When C15 YbIr2 is calculated with DFT (r2SCAN), the unscreened Drude ħω_p is 2.83 eV, the minimum principal-axis bare plasma energy ħω_p,min is 2.62 eV, the lowest plasmon energy ħω_pl is 7.71 eV, the localised surface plasmon Q factor (−ε1/ε2) for 633 nm light is 0.34, the absorptance averaged over the solar spectrum in the opaque limit is 32 % and the daylight transmittance of a 10 nm film is 12 %.